DFT results

crystal; space group; method; formation enthalpy [eV per atom]
NaSnS2; Fd-3m; SevenNet-l3i5 (machine-learned potential); -0.68